Simulation summary

r²SCAN+rVV10 predicts that the etch step (*Ge)(*Si)SiF2 + HF(g) + H2O(g) → (*Ge)SiF3 + *SiH + H2O(g) (HF breaking the Si-Si back bond, with H2O as the proton's relay; once the site has reacted with 1 HF) on dimerized Si0.5Ge0.5(100)-(2×1) with all dimer atoms singly capped by hydrogen (Si site (starting bonds F 1.60, F 1.61, Si 2.35, Ge 2.39 Å) whose 2.35 Å bond is broken, cell area 1.22 nm²) (remark: one random arrangement of the alloy) has a length of the newly formed Si–F bond in the product of 1.59 Å and a length of the newly formed Si–H bond in the product of 1.49 Å. r²SCAN+rVV10 gives the etch step (*Ge)2(*SiF)SiF + F(g) → (*Ge)(*SiF)SiF2 + *Ge• (F• breaking the Si-Ge back bond, from the Si side; Ge in place of two of the site's Si neighbours) on Si(100)-(2×1):F with one F on each dimer atom (1.18 nm² surface cell) (remark: its electronic state is in doubt) a length of the newly formed Si-F bond in the product of 1.59 Å. r²SCAN+rVV10 gives the etch step (*O)2SiF2 + CH3F(g) → (*O)SiF3 + *OCH3 (CH3F breaking the Si-O back bond; once the site has reacted with 1 HF) on a-SiO2 (4.1 F/nm²) (Si site, starting coordination 2 F (1.56, 1.57 Å) + 2 O (1.60, 1.60 Å), rupture of the 1.60 Å bond, lateral cell area 1.45 nm²) (remark: one patch of a glass that a learned potential made; one site of one small amorphous model; the surface is metastable, as it has a lower form) a length of the newly formed Si–F bond in the product of 1.56 Å and a length of the newly formed O–C bond in the product of 1.44 Å.